* rhombohedral PdCoO$_{2}$(01$\bar{1}$2)/tetragonal TiSb$_{2}$(112) stack, coincidence cell 3: r²SCAN+rVV10 work of interfacial separation 1.73 J m-2, minimum interfacial distance 1.90 Å, contact potential difference 0.516 eV
* tetragonal Nb$_{5}$Se$_{4}$(100)/cubic BeTe(110) stack: r²SCAN+rVV10 (remark: this method failed a lab check: work of separation) work of interfacial separation 0.191 J m-2
* hexagonal Hf(10$\bar{1}$1)/hexagonal PtSb(10$\bar{1}$1) stack, coincidence cell 3: r²SCAN+rVV10 work of interfacial separation 3.92 J m-2, minimum interfacial distance 2.61 Å, contact potential difference -1.00 eV
* hexagonal BeO(10$\bar{1}$0)/rhombohedral LaCuO$_{2}$(01$\bar{1}$2) stack: r²SCAN+rVV10 work of interfacial separation 0.988 J m-2, minimum interfacial distance 1.61 Å, interfacial dipole 0.648 eV
* cubic KBr(100)/monoclinic Ag$_{2}$ZnSiS$_{4}$(010) stack, coincidence cell 2: r²SCAN+rVV10 work of interfacial separation 0.277 J m-2, minimum interfacial distance 2.49 Å, interfacial dipole -1.01 eV
* Cmcm Pd3S(001) on Pnma TiSi(001): r²SCAN+rVV10 work of interfacial separation 3.52 J m-2, minimum interfacial distance 2.25 Å, contact potential difference 1.05 eV
* orthorhombic BaI$_{2}$(100)/trigonal PbSb$_{2}$O$_{6}$(10$\bar{1}$2) stack: r²SCAN+rVV10 work of interfacial separation 0.826 J m-2, minimum interfacial distance 2.66 Å, interfacial dipole 1.10 eV
* F-43m ZnS(110) on R-3m KHoS2(10-11): r²SCAN+rVV10 work of interfacial separation 0.287 J m-2, minimum interfacial distance 2.40 Å, interfacial dipole 1.66 eV
* cubic SrTiO$_{3}$(110)/rhombohedral BaTiO$_{3}$(11$\bar{2}$0) stack: r²SCAN+rVV10 work of interfacial separation 2.85 J m-2, minimum interfacial distance 2.05 Å, interfacial dipole 0.0143 eV
* cubic Ac(110)/rhombohedral B(11$\bar{2}$0) stack: r²SCAN+rVV10 (remark: this method failed a lab check: work of separation) work of interfacial separation 3.04 J m-2
* P63/mmc Mg(0001) on P63/mmc Be(0001): r²SCAN+rVV10 work of interfacial separation 2.02 J m-2, minimum interfacial distance 2.44 Å, contact potential difference -1.60 eV
* cubic NaF(100)/cubic RbCaF$_{3}$(100) stack: r²SCAN+rVV10 work of interfacial separation 0.805 J m-2, minimum interfacial distance 2.31 Å, interfacial dipole 0.512 eV
* hexagonal BeO(11$\bar{2}$0)/tetragonal CuGaS$_{2}$(101) stack: r²SCAN+rVV10 work of interfacial separation 0.336 J m-2, minimum interfacial distance 2.08 Å, interfacial dipole -0.498 eV
* Fm-3m Ir(111) on Fddd TiSi2(001): r²SCAN+rVV10 work of interfacial separation 5.70 J m-2, minimum interfacial distance 2.43 Å, contact potential difference 1.97 eV
* TiO2-ended cubic perovskite-type BaTiO$_{3}$(001) covered by NiAl(110): r²SCAN+rVV10 (remark: this method failed a lab check: a work of adhesion's change between two substrates) work of separation (WoS) 1.54 J m-2, adhesion work (no more than twice the surface energy of the metal) 1.54 J m-2, θ$_{c}$ 103 degrees
* P21/m Zn3Mo2O9(101) on P43212 ZnP2(001), fit 2: r²SCAN+rVV10 work of interfacial separation 0.490 J m-2, minimum interfacial distance 2.03 Å, interfacial dipole 0.293 eV